Simulation summary

Mg₇Sn in Fm-3m, +1% biaxial strain in the (001) plane; SOGGA11; volume 25 Å³/atom
Zn₂SiO₄-II, at 2.5 GPa; HSE; calculated minimum direct band gap 4.815 eV [lab value: Zn2SiO4 (willemite, R-3) at ambient pressure: band gap = 5.4 eV]
NbFeSb in P6₃mc; PBEsol+DMFT; max. long-lived d moment (PM state) 0.090 Bohr magnetons; maximum short-time (τ = 0) d-shell moment 1.733 Bohr magnetons
La₂HfN₂S₂ in I4/mmm; HSE; calculated VBM–CBM gap 1.8 eV
MoGeO₄ in I4₁md; PBEsol+DMFT; max. long-lived d moment (PM state) 1.711 Bohr magnetons; maximum short-time (τ = 0) d-shell moment 2.149 Bohr magnetons
Mg₂SnZnO₄ in P2/m; r²SCAN; formation enthalpy -1.9 eV per atom
BaMg2LaFe in P4/mmm, +1% biaxial strain in the (001) plane; MACE-MPA-0 (machine-learned potential); strain-induced change in total energy 1.153 meV atom⁻¹; mean in-plane normal stress in the tension-positive convention 0.622 GPa
Au₂CdPbS₄ in Pmn2₁; WC (remark: doubtful: the gap is so narrow that the bands may be inverted); CBM effective mass 0.62 m_e